* dicobalt nitride (Co2N) [Pnnm]: r²SCAN avg. Bader vol. (Co) 9.8 Å^3, avg. Bader vol. (N) 8.0 Å^3
* CuAgAuGa [F-43m]: r²SCAN DOS at E_F with SOC 0.26 per eV per atom
* Ir8Zn [I4/mmm]: r²SCAN single-crystal elastic constant C11 566 GPa, single-crystal elastic constant C12 195 GPa, single-crystal elastic constant C13 223 GPa, single-crystal elastic constant C33 548 GPa, single-crystal elastic constant C44 194 GPa, single-crystal elastic constant C66 136 GPa
* La5YAl6 [Immm]: r²SCAN reflection dip wavelength λ_dip 570 nm, reflectance at the dip minimum 57 %
* CaNi3B2 [P6422]: r²SCAN ΔE_f -0.36 eV/atom
* Sr2Rh4Sn3Sb [P-4m2]: r²SCAN spectral reflectance R(λ) at 450 nm 44 %, spectral reflectance R(λ) at 550 nm 52 %, spectral reflectance R(λ) at 633 nm 60 %, spectral reflectance R(λ) at 650 nm 61 %
* ScMgIrSn [F-43m]: r²SCAN ΔE_f -0.60 eV/atom
* In2TeSe [I41/amd]: r²SCAN+rVV10 width of the hyperbolic region 0.01 eV, average interband contribution to Im(ε) in the 800–2500 nm range 11
* CaOsF6 [R-3]: r²SCAN electron effective mass for density of states calculations 28 mₑ, effective density of states in the conduction band at 300 K 3.6e+21 per cm³, energy offset of the next same-spin conduction band 0.00 eV, valence-band hole effective mass 37 mₑ, hole DOS effective mass 17 mₑ, VB effective density of states at 300 K 1.8e+21 per cm³
* Zr2V4Zn3N3 [C2/c]: r²SCAN average Bader charge of Zr 1.56 e, average Bader charge of V 1.10 e, average Bader charge of Zn -0.73 e, average Bader charge of N -1.78 e
* Ba2YCo2F11 [P32]: r²SCAN+U electric field gradient V_zz at Y -9.45 ×10²¹ V/m², Y quadrupolar asymmetry parameter η_Q 0.27
* K2PbUCl8 [P2/m]: r²SCAN+U shifted to the HSE06 gap long-wavelength refractive index 1.68, clamped-ion dielectric permittivity ε(∞) 2.83, real part of the complex refractive index at 589 nm 1.72, long-wavelength Δn 0.085, 589 nm birefringence 0.094, Abbe value 30
* CaMgVF6 [P-31c]: r²SCAN+U ΔE_hull 31 meV per atom, volumetric mass density 3.25 g cm⁻³
* Pd4B [C2/c]: r²SCAN avg. Bader vol. (Pd) 15.6 Å^3, avg. Bader vol. (B) 5.6 Å^3
* LaScPt2Sn2 [P-3m1]: r²SCAN per-atom electron population of the occupied Pt(5d) states 9.0, mean energy of the filled platinum 5d states measured from the Fermi level -3.49 eV, per-atom electron population of the occupied Sn(5s) states 1.4, mean energy of the filled tin 5s states measured from the Fermi level -7.99 eV, per-atom electron population of the occupied Sn(5p) states 3.0, mean energy of the filled tin 5p states measured from the Fermi level -2.99 eV
* La2FeZnC [P4/mmm]: r²SCAN electric field gradient V_zz at Zn -0.94 ×10²¹ V/m², Zn quadrupolar asymmetry parameter η_Q 0.00, magnitude of C_Q(Zn) 2.77 MHz, highest-frequency Zn NQR line 0.831 MHz, electric field gradient V_zz at C -2.45 ×10²¹ V/m², C quadrupolar asymmetry parameter η_Q 0.00